| Crystal | Space group | Case | Method | Result |
|---|---|---|---|---|
| Ir2Ni | P-3m1 | -1% [11-20] uniaxial strain | GGA-PBEsol | minimum optical phonon frequency ω_min at the Γ point (imaginary modes negative) 98.90 1/cm |
| Cu2CrS4 | P-42m | - | HSE | calculated bandgap 1.13 eV |
| IrAu3 | I4/mmm | - | PET-MAD-S 1.6 (machine-learned potential) | VRH shear modulus G 38.61 GPa; isotropic Young's modulus in the Voigt–Reuss–Hill (VRH) scheme 108.1 GPa; second-order elastic constant C11 214.9 GPa; second-order elastic constant C12 154.9 GPa; second-order elastic constant C13 165.9 GPa; second-order elastic constant C33 213.6 GPa |
| LiGaSSe | I212121 | - | r²SCAN | orientationally averaged effective hole mass (harmonic average) 0.576 mₑ |